r²SCAN molecular dynamics gives a recoiling O atom in InGaZnO4 (IGZO) (layered, Ga/Zn-ordered structure, axes b < a < c, bonded to 2 Ga and 2 Zn, 182-atom cell at 0 K, kicked about 3° off [010], 33° from pointing at a bonded neighbour, on a line that passes 0.2 Å from the O atom 3.3 Å ahead, one trajectory after a recoil of 17.2 eV) a number of Ga lattice sites left unoccupied of 0.00, a number of In lattice sites left unoccupied of 0.00, a number of O lattice sites left unoccupied of 1, a number of Zn lattice sites left unoccupied of 0.00, a final N_int + N_off-site + N_antisite of 2 and a number of same-species replacements of 0.00.
r²SCAN molecular dynamics predicts that a recoiling Sb atom in GaSb (gallium antimonide) (F-43m) (PKA coordinated by 4 Ga, 144-atom supercell, 0 K, recoil direction [1 0.08 0.09], 55° from the direction to a bonded neighbor, impact parameter 1.6 Å with the Ga atom 4.8 Å ahead, single trajectory, PKA energy 13.1 eV) (remark: the atoms were still rearranging at a trajectory's end) has a number of Ga lattice sites left unoccupied of 0.00, a number of Sb lattice sites left unoccupied of 0.00, a final N_int + N_off-site + N_antisite of 2, a number of same-species replacements of 0.00 and a final distance of the primary recoil atom from its original lattice site of 2.4 angstrom.